DFT-HSE06 run on AgBF4 [Cmcm] finished: density = 3.754 g/cm³, mean distance to the nearest neighbour = 1.590 Å, lattice constant a = 7.170 Å, lattice constant b = 6.548 Å, lattice constant c = 7.336 Å, mean distance from the Ag site to its 8 nearest neighbours = 2.634 Å